Computed values

## gaseous FeOCl2, name: dichlorooxoiron
ωB97M-V//ωB97X-D3(BJ) results
remark: spin-contaminated
contribution of oxygen 2p atomic orbitals to the molecular orbital that loses an electron on vertical ionization: 77 %
contribution of iron 3d atomic orbitals to the molecular orbital that loses an electron on vertical ionization: 11 %
contribution of chlorine 3p atomic orbitals to the molecular orbital that loses an electron on vertical ionization: 11 %
rms radius of the orbital vacated by ionization without geometry relaxation: 1.3 Å

## gaseous NbO(OH)3, name: trihydroxooxoniobium
ωB97M-V//ωB97X-D3(BJ) results
contribution of oxygen 2p atomic orbitals to the molecular orbital that loses an electron on vertical ionization: 99 %
rms radius of the orbital vacated by ionization without geometry relaxation: 2.0 Å

## gaseous SOF2, name: thionyl fluoride
ωB97M-V//ωB97X-D3(BJ) results
contribution of oxygen 2p atomic orbitals to the molecular orbital that loses an electron on vertical ionization: 53 %
contribution of fluorine 2p atomic orbitals to the molecular orbital that loses an electron on vertical ionization: 17 %
contribution of sulfur 3s atomic orbitals to the molecular orbital that loses an electron on vertical ionization: 14 %
contribution of sulfur 3p atomic orbitals to the molecular orbital that loses an electron on vertical ionization: 12 %
fraction of the orbital vacated by vertical ionization not spanned by the occupied free-atom shells: 4 %
rms radius of the orbital vacated by ionization without geometry relaxation: 1.4 Å

## gaseous Si(OMe)4, name: tetramethoxysilane
ωB97M-V//ωB97X-D3(BJ) results
contribution of oxygen 2p atomic orbitals to the molecular orbital that loses an electron on vertical ionization: 77 %
contribution of hydrogen 1s atomic orbitals to the molecular orbital that loses an electron on vertical ionization: 14 %
contribution of carbon 2p atomic orbitals to the molecular orbital that loses an electron on vertical ionization: 6 %
rms radius of the orbital vacated by ionization without geometry relaxation: 2.2 Å

## gaseous HONO, name: nitrous acid
ωB97M-V//ωB97X-D3(BJ) results
contribution of oxygen 2p atomic orbitals to the molecular orbital that loses an electron on vertical ionization: 70 %
contribution of nitrogen 2p atomic orbitals to the molecular orbital that loses an electron on vertical ionization: 15 %
contribution of nitrogen 2s atomic orbitals to the molecular orbital that loses an electron on vertical ionization: 10 %
rms radius of the orbital vacated by ionization without geometry relaxation: 1.2 Å

## gaseous OSiMe3, name: trimethylsiloxyl radical
ωB97M-V//ωB97X-D3(BJ) results
contribution of oxygen 2p atomic orbitals to the molecular orbital that loses an electron on vertical ionization: 76 %
contribution of carbon 2p atomic orbitals to the molecular orbital that loses an electron on vertical ionization: 18 %
rms radius of the orbital vacated by ionization without geometry relaxation: 1.5 Å

## gaseous SeO3, name: selenium trioxide
ωB97M-V//ωB97X-D3(BJ) results
contribution of oxygen 2p atomic orbitals to the molecular orbital that loses an electron on vertical ionization: 99 %
rms radius of the orbital vacated by ionization without geometry relaxation: 1.5 Å

## gaseous Pd(allyl)(OH), name: (allyl)(hydroxo)palladium
ωB97M-V//ωB97X-D3(BJ) results
contribution of oxygen 2p atomic orbitals to the molecular orbital that loses an electron on vertical ionization: 48 %
contribution of palladium 4d atomic orbitals to the molecular orbital that loses an electron on vertical ionization: 37 %
contribution of carbon 2p atomic orbitals to the molecular orbital that loses an electron on vertical ionization: 7 %
fraction of the orbital vacated by vertical ionization not spanned by the occupied free-atom shells: 5 %
rms radius of the orbital vacated by ionization without geometry relaxation: 1.5 Å

## gaseous Sn(OtBu)4, name: tetrakis(tert-butoxo)tin
ωB97M-V//ωB97X-D3(BJ) results
contribution of oxygen 2p atomic orbitals to the molecular orbital that loses an electron on vertical ionization: 70 %
contribution of carbon 2p atomic orbitals to the molecular orbital that loses an electron on vertical ionization: 22 %
rms radius of the orbital vacated by ionization without geometry relaxation: 1.8 Å

## gaseous SiHMe(OEt)2, name: diethoxy(methyl)silane (DEMS)
ωB97M-V//ωB97X-D3(BJ) results
contribution of oxygen 2p atomic orbitals to the molecular orbital that loses an electron on vertical ionization: 68 %
contribution of hydrogen 1s atomic orbitals to the molecular orbital that loses an electron on vertical ionization: 16 %
contribution of carbon 2p atomic orbitals to the molecular orbital that loses an electron on vertical ionization: 12 %
rms radius of the orbital vacated by ionization without geometry relaxation: 2.0 Å

## gaseous AcOH, name: acetic acid
ωB97M-V//ωB97X-D3(BJ) results
contribution of oxygen 2p atomic orbitals to the molecular orbital that loses an electron on vertical ionization: 86 %
contribution of carbon 2p atomic orbitals to the molecular orbital that loses an electron on vertical ionization: 9 %
rms radius of the orbital vacated by ionization without geometry relaxation: 1.3 Å

## gaseous TeO2Br, name: bromodioxotellurium
ωB97M-V//ωB97X-D3(BJ) results
remark: spin-contaminated
contribution of oxygen 2p atomic orbitals to the molecular orbital that loses an electron on vertical ionization: 74 %
contribution of bromine 4p atomic orbitals to the molecular orbital that loses an electron on vertical ionization: 10 %
contribution of tellurium 5s atomic orbitals to the molecular orbital that loses an electron on vertical ionization: 7 %
contribution of tellurium 5p atomic orbitals to the molecular orbital that loses an electron on vertical ionization: 6 %
rms radius of the orbital vacated by ionization without geometry relaxation: 1.7 Å

## gaseous ZnCl(OtBu), name: (tert-butoxo)chlorozinc
ωB97M-V//ωB97X-D3(BJ) results
contribution of oxygen 2p atomic orbitals to the molecular orbital that loses an electron on vertical ionization: 71 %
contribution of carbon 2p atomic orbitals to the molecular orbital that loses an electron on vertical ionization: 18 %
rms radius of the orbital vacated by ionization without geometry relaxation: 1.5 Å

## gaseous nPrOH, name: 1-propanol
ωB97M-V//ωB97X-D3(BJ) results
contribution of oxygen 2p atomic orbitals to the molecular orbital that loses an electron on vertical ionization: 65 %
contribution of hydrogen 1s atomic orbitals to the molecular orbital that loses an electron on vertical ionization: 20 %
contribution of carbon 2p atomic orbitals to the molecular orbital that loses an electron on vertical ionization: 14 %
rms radius of the orbital vacated by ionization without geometry relaxation: 1.4 Å

## gaseous GeH(OMe)3, name: trimethoxygermane
ωB97M-V//ωB97X-D3(BJ) results
contribution of oxygen 2p atomic orbitals to the molecular orbital that loses an electron on vertical ionization: 76 %
contribution of hydrogen 1s atomic orbitals to the molecular orbital that loses an electron on vertical ionization: 15 %
contribution of carbon 2p atomic orbitals to the molecular orbital that loses an electron on vertical ionization: 7 %
rms radius of the orbital vacated by ionization without geometry relaxation: 2.0 Å

## gaseous OH, name: hydroxyl radical
ωB97M-V//ωB97X-D3(BJ) results
contribution of oxygen 2p atomic orbitals to the molecular orbital that loses an electron on vertical ionization: 100 %
rms radius of the orbital vacated by ionization without geometry relaxation: 0.8 Å

## gaseous BH2(OMe), name: methoxyborane
ωB97M-V//ωB97X-D3(BJ) results
contribution of oxygen 2p atomic orbitals to the molecular orbital that loses an electron on vertical ionization: 39 %
contribution of hydrogen 1s atomic orbitals to the molecular orbital that loses an electron on vertical ionization: 38 %
contribution of boron 2p atomic orbitals to the molecular orbital that loses an electron on vertical ionization: 14 %
fraction of the orbital vacated by vertical ionization not spanned by the occupied free-atom shells: 4 %
rms radius of the orbital vacated by ionization without geometry relaxation: 1.6 Å

## gaseous BMe(OH)2, name: dihydroxy(methyl)borane
ωB97M-V//ωB97X-D3(BJ) results
contribution of oxygen 2p atomic orbitals to the molecular orbital that loses an electron on vertical ionization: 63 %
contribution of carbon 2p atomic orbitals to the molecular orbital that loses an electron on vertical ionization: 24 %
contribution of hydrogen 1s atomic orbitals to the molecular orbital that loses an electron on vertical ionization: 4 %
rms radius of the orbital vacated by ionization without geometry relaxation: 1.6 Å

## gaseous Pb(OH)2, name: dihydroxolead
ωB97M-V//ωB97X-D3(BJ) results
contribution of oxygen 2p atomic orbitals to the molecular orbital that loses an electron on vertical ionization: 60 %
contribution of lead 6s atomic orbitals to the molecular orbital that loses an electron on vertical ionization: 19 %
contribution of lead 6p atomic orbitals to the molecular orbital that loses an electron on vertical ionization: 16 %
rms radius of the orbital vacated by ionization without geometry relaxation: 1.9 Å

## gaseous WO2H(OiPr), name: hydrido(isopropoxo)dioxotungsten
ωB97M-V//ωB97X-D3(BJ) results
contribution of oxygen 2p atomic orbitals to the molecular orbital that loses an electron on vertical ionization: 97 %
rms radius of the orbital vacated by ionization without geometry relaxation: 1.6 Å

## gaseous Mn(O2CH)2, name: bis(formato)manganese
ωB97M-V//ωB97X-D3(BJ) results
contribution of oxygen 2p atomic orbitals to the molecular orbital that loses an electron on vertical ionization: 64 %
contribution of manganese 3d atomic orbitals to the molecular orbital that loses an electron on vertical ionization: 33 %
rms radius of the orbital vacated by ionization without geometry relaxation: 1.6 Å